crystal	symmetry	method	mean nearest-neighbour (NN) distance of silver for a coordination number of 6 [Å]
Ag3SbTe4	C2/m	r²SCAN	2.990